Compound  Space group  Theory  Result
GeNi7Pt4  No. 8  DFT-r2SCAN  g(E_F) 0.78 per eV per atom
In2Ga2Sn  C2/m  DFT-r2SCAN  width of the photon-energy range with hyperbolic dispersion 0.00 eV; mean imaginary dielectric constant ε₂ due to interband transitions at wavelengths of 800 to 2500 nm 96